When an O atom (bonded to 2 In and 2 Ga; 3.80 Å from the defect) at interstitial H (charge -1; as H on metal; nearest metals Zn at 1.7 Å, In at 1.8 Å, Zn at 2.8 Å, Ga at 3.1 Å and In at 3.2 Å) in amorphous In-Ga-Zn oxide (In:Ga:Zn = 3:1:1) is calculated with HSE06 on r2SCAN geometries (remark: such values missed their lab check; a learned potential made the glass; usually not the lowest form at this charge), the ¹⁷O quadrupole coupling constant (C_Q) is 4.67 MHz. We ran DFT (r2SCAN) on an O atom (bonded to 3 In and 1 Ga; 3.65 Å from the defect) at an O vacancy (charge +2; the missing O was bonded to 4 In; nearest metals In at 2.3 Å, In at 2.4 Å, In at 2.5 Å, In at 2.8 Å and In at 3.0 Å) in amorphous In-Ga oxide (In:Ga = 2:1) (remark: such values missed their lab check; a learned potential made the glass) and found that its ¹⁷O quadrupole coupling constant (C_Q) is -2.13 MHz and its η$_{Q}$ is 0.20. We ran HSE06 on r2SCAN geometries on an O atom (bonded to 1 In, 1 Ga and 2 Zn; 2.98 Å from the defect) at an O vacancy holding two H (charge 0; as two H on metals; the missing O was bonded to 3 In and 1 Zn; nearest metals In at 2.0 Å, In at 2.1 Å, Zn at 2.5 Å, In at 2.6 Å and Zn at 3.2 Å) in amorphous In-Ga-Zn oxide (In:Ga:Zn = 2:1:3) (remark: such values missed their lab check; a learned potential made the glass) and found that its ¹⁷O quadrupole coupling constant (C_Q) is 3.68 MHz. We ran HSE06 on r2SCAN geometries on an O atom (bonded to 3 Ga; 2.37 Å from the defect) at interstitial H (charge +1; as a hydroxyl; nearest metals Ga at 2.4 Å, Ga at 2.5 Å, Ga at 2.9 Å, Ga at 3.0 Å and Ga at 3.0 Å) in non-crystalline Ga-Zn oxide of metal composition Ga:Zn = 5:1 (remark: such values missed their lab check; a learned potential made the glass) and found that its ¹⁷O quadrupole coupling constant (C_Q) is 3.47 MHz. When an O atom (bonded to 2 In and 2 Zn at 2.08 to 2.36 Å) in non-crystalline In-Zn oxide of metal composition In:Zn = 5:1 (quenched sample no. 3, free of defects) is calculated with DFT (r2SCAN) (remark: such values missed their lab check; a learned potential made the glass), the ¹⁷O quadrupole coupling constant (C_Q) is -2.87 MHz and the η$_{Q}$ is 0.84. When an O atom (bonded to 3 In and 1 Ga; 3.12 Å from the defect) at an O vacancy (charge +2; the missing O was bonded to 2 In and 1 Ga; nearest metals In at 1.6 Å, Ga at 2.6 Å, In at 2.6 Å, Ga at 3.1 Å and Ga at 3.6 Å) in non-crystalline In-Ga oxide of metal composition In:Ga = 1:2 is calculated with HSE06 on r2SCAN geometries (remark: such values missed their lab check; a learned potential made the glass; includes a lasting rearrangement of the glass), the ¹⁷O quadrupole coupling constant (C_Q) is -2.76 MHz. When an O atom (bonded to 3 Ga at 1.83 to 1.94 Å) in amorphous mixed oxide of indium, gallium and zinc in the atomic proportions 1:4:1 (quenched sample no. 3, free of defects) is calculated with HSE06 on r2SCAN geometries (remark: such values missed their lab check; a learned potential made the glass), the ¹⁷O quadrupole coupling constant (C_Q) is 4.67 MHz. We ran DFT (r2SCAN) on an O atom (bonded to 1 In, 1 Ga and 2 Zn; to 1 In, 1 Ga and 1 Zn without the defect; 3.98 Å from the defect) at interstitial H (charge +1; as a hydroxyl; nearest metals Ga at 2.5 Å, Ga at 2.5 Å, Zn at 2.9 Å, In at 3.0 Å and In at 3.9 Å) in amorphous In-Ga-Zn oxide (In:Ga:Zn = 1:2:1) (remark: such values missed their lab check; a learned potential made the glass) and found that its ¹⁷O quadrupole coupling constant (C_Q) is -2.06 MHz and its η$_{Q}$ is 0.63. We ran DFT (r2SCAN) on an O atom (bonded to 1 In and 3 Zn; 3.64 Å from the defect) at an O vacancy holding one H (charge +1; as H on metal; the missing O was bonded to 1 In and 3 Zn; nearest metals Zn at 1.9 Å, Zn at 1.9 Å, In at 2.4 Å, Zn at 2.8 Å and In at 3.0 Å) in non-crystalline In-Zn oxide of metal composition In:Zn = 1:2 (remark: such values missed their lab check; a learned potential made the glass; includes a lasting rearrangement of the glass) and found that its ¹⁷O quadrupole coupling constant (C_Q) is -1.89 MHz and its η$_{Q}$ is 0.55. We ran DFT (r2SCAN) on an O atom (bonded to 1 In, 1 Ga and 1 Zn; 3.64 Å from the defect) at an O vacancy (charge 0; the missing O was bonded to 2 In, 1 Ga and 1 Zn; nearest metals In at 1.9 Å, Ga at 2.2 Å, Zn at 2.4 Å, In at 2.8 Å and Ga at 3.5 Å) in amorphous mixed oxide of indium, gallium and zinc in the atomic proportions 2:3:1 (remark: such values missed their lab check; a learned potential made the glass) and found that its ¹⁷O quadrupole coupling constant (C_Q) is 3.53 MHz and its η$_{Q}$ is 0.44. We ran DFT (r2SCAN) on an O atom (bonded to 4 Zn; 3.12 Å from the defect) at interstitial H (charge +1; as a hydroxyl; nearest metals Zn at 2.3 Å, Zn at 2.3 Å, Ga at 2.4 Å, Zn at 2.5 Å and Ga at 3.0 Å) in non-crystalline Ga-Zn oxide of metal composition Ga:Zn = 1:1 (remark: such values missed their lab check; a learned potential made the glass) and found that its ¹⁷O quadrupole coupling constant (C_Q) is -1.18 MHz and its η$_{Q}$ is 0.11. When an O atom (bonded to 2 Ga and 2 Zn; 2.12 Å from the defect) at interstitial H (charge +1; as a hydroxyl; nearest metals Zn at 2.4 Å, Ga at 2.4 Å, Ga at 2.5 Å, Zn at 2.6 Å and Ga at 2.7 Å) in non-crystalline Ga-Zn oxide of metal composition Ga:Zn = 2:1 is calculated with LAK on r2SCAN geometries (remark: such values missed their lab check; a learned potential made the glass), the ¹⁷O quadrupole coupling constant (C_Q) is -3.11 MHz. When an O atom (bonded to 1 In and 3 Zn; 3.64 Å from the defect) at interstitial H (charge +1; as a hydroxyl; nearest metals Zn at 2.2 Å, Zn at 2.4 Å, Zn at 2.5 Å, Zn at 2.6 Å and Zn at 3.0 Å) in non-crystalline In-Zn oxide of metal composition In:Zn = 1:5 is calculated with HSE06 on r2SCAN geometries (remark: such values missed their lab check; a learned potential made the glass; includes a lasting rearrangement of the glass), the ¹⁷O quadrupole coupling constant (C_Q) is 3.00 MHz. When an O atom (bonded to 2 In and 1 Ga; 3.28 Å from the defect) at an O vacancy with one H 4.0 Å away (charge -1; as H on metal; the missing O was bonded to 2 In and 1 Ga; the metals nearest to the vacant site are Zn at 1.7 Å, In at 2.0 Å, In at 2.5 Å, Zn at 3.0 Å and Ga at 3.5 Å) in amorphous InGaZnO$_{4}$ generated with a cooling rate of 270 K/ps is calculated with DFT (r2SCAN) (remark: such values missed their lab check; a learned potential made the glass; it may ionize in a larger cell; metals trap two of the electrons, and in HSE06 such forms are almost never as stable as charge +1), the ¹⁷O quadrupole coupling constant (C_Q) is 5.67 MHz and the η$_{Q}$ is 0.34. When an O atom (of a hydroxyl; neighbours Ga at 1.93 Å (which has 4 O), In at 2.16 Å (6 O); H at 0.979 Å; 0.98 Å from the defect) at interstitial H (charge -1; as a hydroxyl; nearest metals In at 2.5 Å, Ga at 2.6 Å, Ga at 2.6 Å, In at 3.0 Å and Ga at 3.2 Å) in amorphous In-Ga oxide (In:Ga = 1:5) is calculated with LAK on r2SCAN geometries (remark: such values missed their lab check; a learned potential made the glass; metals trap two of the electrons, and in HSE06 such forms are almost never as stable as charge +1), the ¹⁷O quadrupole coupling constant (C_Q) is 6.31 MHz and the η$_{Q}$ is 0.76. We ran HSE06 on r2SCAN geometries on an O atom (bonded to 2 In, 1 Ga and 1 Zn; 2.40 Å from the defect) at interstitial H (charge +1; as a hydroxyl; nearest metals In at 2.7 Å, Zn at 2.7 Å, Zn at 2.8 Å, In at 2.8 Å and In at 2.9 Å) in amorphous In-Ga-Zn oxide (In:Ga:Zn = 4:1:1) (remark: such values missed their lab check; a learned potential made the glass) and found that its ¹⁷O quadrupole coupling constant (C_Q) is -2.00 MHz.